the product complex of the gas-phase abstraction MoO2F2 + H → MoO2F + HF, doublet | ωB97M-V//ωB97X-D3(BJ) (remark: not checked against measurements) | ΔH(298 K) relative to separated reactants: -72.3 kJ mol⁻¹
intermediate of the gas-phase reaction Hf(CH3O)(MeCp)2(CH3) + cyclo[OSiH2OSiH2] → Hf(OSiH2OSiH2OCH3)(MeCp)2(CH3), singlet, with both the old and the new bonds; second reactant: a molecular model of a siloxane ring of two Si; surface modeled: silica | ωB97X-D3(BJ) | distance between the Hf and O atoms whose bond is broken in the reaction: 2.28 Å | Hf–O Mayer BO (bond cleaved in the reaction): 0.35 | distance between the Si and O atoms whose bond is broken in the reaction: 1.77 Å | Si–O Mayer BO (bond cleaved in the reaction): 0.75 | Hf–O distance (bond formed in the reaction): 2.19 Å | Mayer bond order of the new Hf–O bond made by the reaction: 0.39
otherwise clean Si(001)-2×1, reaction GaCH3* → Ga* + CH3* (decomposition of an adsorbed fragment; the group's CH3 moves to a surface Si atom that is two bonds from its site) bridging the two atoms of one dimer (Si and Si), 2.36 nm² cell | r2SCAN+rVV10 (remark: the surface rearranged as it relaxed) | ZPE correction to the activation barrier, measured from the start of the path: -0.05 eV
β-Si3N4(0001) with mixed OH/NH termination (6.0 and 6.0 groups per nm², respectively), (dimethylamino)trimethylsilane adsorbed, A = 1.50 nm² per cell | ωB97M-V//r2SCAN+rVV10 (remark: not checked against measurements; the slab has a lower form) | molecular ΔE_ads (negative for binding): -0.89 eV
silver (Ag) (space group #225), adsorbed atomic Cl on the (111) surface, Cl adsorbed in the fcc site at the terrace center, coordinated to 3 terrace Ag atoms, on unreconstructed stepped (557) with 14.1 Å terraces and close-packed, square-microfacet A steps, one Cl every 8.6 Å along the step direction | DFT (PBEsol) (remark: converged only to about 0.04 eV) | work-function shift Δφ with respect to the clean surface: 0.14 eV
gas-phase reaction NI → N + I | PBE0-D3(BJ) (remark: not checked against measurements) | BDE at 298 K: 179.1 kJ mol⁻¹ | entropy of reaction at 298 K and 1 bar: 91 J/(mol K)
hexagonal 2H-MoSe2 (P63/mmc) with Mo sites 2% occupied by V (3.2×10²⁰ dopants/cm³), layered bulk crystal, periodic neutral dopants, pristine r2SCAN+rVV10 cell, no SOC | r2SCAN on r2SCAN+rVV10 geometries (remark: not checked against measurements) | doped-to-undoped band velocity ratio at the Fermi surface, corrected for supercell band folding: 0.95 | fraction of spectral weight remaining in the unfolded band at the Fermi surface (FS): 78 % | projection of the band onto V atoms at the Fermi surface: 8.4 % | site-projected band weight at the Fermi surface (replaced atom, before doping): 1.4 %
gas-phase reaction B(tBu)3 → BH(tBu)2 + Me2C=CH2 | PBE0-D3(BJ) (remark: not checked against measurements) | reaction enthalpy ΔHr at T = 298 K: 38.5 kJ mol⁻¹ | entropy of reaction at 298 K and 1 bar: 211 J/(mol K)
decomposition of surface-bound cyclo[C(C(CH)(CH2))CH(O)CHC(C)CHCH] to adsorbed cyclo[C(C(C)(CH2))CH(O)CHC(C)CHCH] and adsorbed H over Ru(0001) | r2SCAN+rVV10//rev-vdW-DF2 (remark: not checked against measurements) | reaction energy at infinite separation of the adsorbed species: -0.35 eV
dissociation of an isolated CoF2Cl molecule into CoF2 and Cl⁻ upon capture of a free electron | ωB97M-V//ωB97X-D3(BJ) (remark: not checked against measurements) | thermodynamic threshold energy at 0 K: -1.72 eV
amorphous HfO2 surface with an OH density of 6.7 nm⁻², reaction SnCl4 → SnCl3* + Cl*, A = 1.19 nm², P = 10 Pa | transition-state theory on ωB97M-V//r2SCAN+rVV10 (remark: r2SCAN+rVV10 missed its lab check on sticking probabilities; one patch of a glass that a learned potential made) | decadic logarithm of the rate coefficient in s⁻¹ for reaction out of the adsorbed state at 250 °C: 3.8
gas-phase reaction In(NMe2)3 + NH3 → In(NH2)(NMe2)2 + HNMe2 | ωB97M(2)//PBE0-D3(BJ) (remark: not checked against measurements; the saddle lies below the separated products; the reactants first form a complex; the barrier from the reactants' complex may be much higher) | enthalpy of activation at 298 K (one step, relative to separated reactants): -19.1 kJ mol⁻¹
amorphous Al2O3 bearing 7.2 fluorine atoms per square nanometer, surface Al atom (bonded to 6 O; 5.5 Å below the adsorbate-free surface's top heavy atom) beside reacted XeF2 (split into Xe (with no bond to the surface) and 2 × F (on Al)), adsorbed at an areal density of 0.90/nm² | PBEsol ΔSCF on r2SCAN+rVV10 geometries (remark: its lab check passed, but had no case like this; one small patch, and a learned potential made the glass; the surface is metastable, as it has a lower form; other products may be lower) | EB(Al 2p3/2) − EB(substrate Al 2p3/2): -0.34 eV
amorphous In-Ga oxide (In:Ga = 2:1), In atom (neighbours O at 2.12, 2.12, 2.16, 2.24, 2.27 and 2.38 Å; nearest metal In at 3.18 Å; 6.56 Å from the defect) at an O vacancy holding one H (charge 0; as H on metal; the missing O was bonded to 2 In and 1 Ga; nearest metals Ga at 1.9 Å, In at 2.2 Å, In at 2.3 Å, In at 3.4 Å and In at 3.5 Å) | r2SCAN meta-GGA (remark: a learned potential made the glass; this form is never the stable one in HSE06) | spin-up minus spin-down s-electron count in the atomic PAW sphere: 0.002 electrons | p-projected spin density integrated over the atomic PAW sphere: 0.001 electrons | d spin density integrated over the atom's PAW sphere: 0.001 electrons
Gd-substituted wurtzite Ga0.75Sc0.25N (8.33% cation-site substitution), stress-free, Ga32Sc12Gd4N48 SQS supercell, one configuration | DFT (PBEsol) (remark: not checked against measurements) | piezoelectrically stiffened longitudinal sound velocity along the c axis: 6.53 km/s
Mo(110) with an adatom, reaction Mo* + 6 CO(g) → Mo(CO)6(g) at the added Mo atom (originally bonded to 4 Mo), 1.75 nm² cell | RPBE//r2SCAN+rVV10 (remark: not checked against measurements) | ΔE_overall per atom removed: -5.31 eV
amorphous SiO2 (1.4 free OH per nm²), ligand transfer O* + SF4 → O-SF3* + F*, which hands F to a top Si atom (originally bonded to 4 O), surface area of 1.45 nm² per cell | HSE06-D3(BJ)//r2SCAN+rVV10 (remark: not checked against measurements; one patch of a glass that a learned potential made; the site is in a strained three-membered ring; the surface is metastable, as it has a lower form) | adsorption energy of the unreacted molecule (negative = exothermic): -0.45 eV
gaseous pentaethoxotantalum (Ta(OEt)5), O atom (bonded to C and Ta; one of 5 alike), free molecule | r2SCAN+rVV10 | O–C bond length: 1.42 Å | O–Ta bond length: 1.92 Å
gaseous SnF4(NH3), name: amminetetrafluorotin | ωB97X-D3(BJ) | zero-point energy: 1.291 eV
the reaction Al(Me-amd)(CH3)* → Al(Me-amd)* + CH3* on Al/Co-terminated CoAl(110), Me-amd: N,N'-dimethylacetamidinate | r2SCAN+rVV10//rev-vdW-DF2 (remark: the same calculation in rev-vdW-DF2 missed its lab check; the slab's lower magnetic state isn't used) | activation energy from the adsorbed reactant: 0.14 eV
As2Se3 (space group C2/m), O on Se's site, on the 4i site with 3 As neighbours at a mean 2.64 Å | HSE06 hybrid DFT (remark: a lower state may be missing; this method missed its lab check) | maximum stable charge state: 0.00 e | lower end of the stable charge-state range: -2 e
gaseous TeCl(NCO), name: chloro(isocyanato)tellurium | B2GP-PLYP-D3(BJ)//ωB97X-D3(BJ) (remark: not checked against measurements) | vertical ionisation energy (VIE): 8.70 eV | adiabatic ionization energy: 8.61 eV | vertical electron affinity EA_v: 0.86 eV | electron affinity (adiabatic): 2.69 eV | vertical detachment energy of the anion: 3.81 eV
CsCl-type NiAl(110) / 4 atomic planes of bcc Mo(110) / CsCl-type NiAl(110) junction, bottom/middle/top, surface cell ratio 4:6:4, ε_max = 2.5%, in-plane rotation of close-packed rows between adjacent crystals 16° (lower interface), 16° (upper interface) | LAK + Landauer transport (remark: the same calculation in r2SCAN missed its lab check on sharp joins of pure metals; an idealized interface) | specific resistance (resistance × area): 1.97 fΩ m² | average probability of electron reflection: 67.4 % | area-normalised Landauer conductance, G/A: 0.3426 ×10¹⁵ S/m²
Rh2LaP2 (space group #129), after r2SCAN structural relaxation | HSE06 + Boltzmann transport with a constant mean free path (remark: the same calculation in r2SCAN missed its lab check; so anisotropic that a polycrystal's value can lie far from the mean) | initial slope dρ_H/dB of the ordinary Hall resistivity for B ∥ a at 295 K (negative if electron-like): 4.76 ×10⁻¹⁰ m³/C | 295 K low-field ordinary Hall coefficient (B along c, electrons negative, holes positive): 2.30 ×10⁻¹⁰ m³/C | direction-averaged ordinary low-field Hall coefficient RH at 295 K (negative for electrons): 3.94 ×10⁻¹⁰ m³/C